Computed values

Calculations on F substituting for O (next to 1 Si) in MoSiO4 (space group Cmmm) (25% F) with DFT (PBEsol) yield a DOS within ~0.4 eV of E_F of 0.384 states/eV per atom.